compound	functional	remark	activation barrier from the separately adsorbed reactants [eV]
reaction Mo((CH3)3CN)2Cl2* + H* → Mo((CH3)3CN)2Cl* + HCl* on Mo(110)	RPBE//rev-vdW-DF2	probably too high; only an estimate, as no saddle converged	2.49
surface reaction CHC* + O* ⟶ C2* + OH* on the Rh(111) slab	r²SCAN+rVV10//rev-vdW-DF2	the same calculation in rev-vdW-DF2 missed its lab check; the slab's lower magnetic state isn't used	1.77
surface reaction Ru(CH2CHCHCH2)(CO)3* + O* ⟶ Ru(CO)3* + CH2CHCHCH2O* on the Ru(0001) slab	RPBE//rev-vdW-DF2	the saddle is only one stage's, and another may be higher; a much lower path may exist; DFT didn't follow the whole path	2.63
the reaction BF* + H* → HF* + B* on Ir(111)	optB88-vdW//rev-vdW-DF2	the same calculation in rev-vdW-DF2 missed its lab check; the saddle is only one stage's, and another may be higher; DFT didn't follow the whole path	2.30